{"compound": "amorphous phase of InGaZnO₄ (270 K/ps quench)", "system": "O atom (bonded to 3 In and 1 Ga; 2.95 Å from the defect) at interstitial H (charge +1; as a hydroxyl; nearest metals Ga at 2.3 Å, In at 2.5 Å, Ga at 2.5 Å, Zn at 2.6 Å and Ga at 2.7 Å)", "method": "HSE06 on r2SCAN geometries", "remark": "such values missed their lab check; a learned potential made the glass", "quadrupole coupling C_Q of ¹⁷O [MHz]": -2.49}